First-principles data

r2SCAN meta-GGA run on tetragonal Cd2ZnSSe2(100) slab [No. 119], 8.4-Å-thick slab finished: mean nearest-neighbour (NN) spacing = 2.460 Å, slab thickness between the outermost nuclei = 6.665 Å, separation of the closest pair of atoms = 2.403 Å
r2SCAN+rVV10 run on monoclinic Ta3NbN4O4 [No. 8], Ti atom occupying a Ta lattice site (site 1 of 3), 1/12 substitution finished: total spin magnetic moment of the cell = 0.990 μB, largest local magnetic moment (spin contribution) = 0.210 μB